{"formula": "Mg6MnO8", "sg": "Fm-3m", "xc": "DFT (r2SCAN)", "elastic shear modulus [GPa]": 114, "E [GPa]": 274}
{"formula": "PdNb₇Zr₈C₁₆", "sg": "P1̄", "xc": "DFT (r2SCAN)", "volume [Å^3/atom]": 12.1}
{"formula": "MoBa₂O₃F₄", "sg": "Cc", "xc": "DFT (r2SCAN)", "crystallographic density D_x [g cm⁻³]": 5.25, "decomposition energy ΔE_d (compound minus competing phases) [meV per atom]": -28, "cohesive energy per atom [eV atom⁻¹]": 5.54}
{"formula": "GaNb(PO4)2(SO4)", "sg": "Cc", "case": "(010) surface", "xc": "DFT (r2SCAN)", "ionization energy [eV]": 8.44}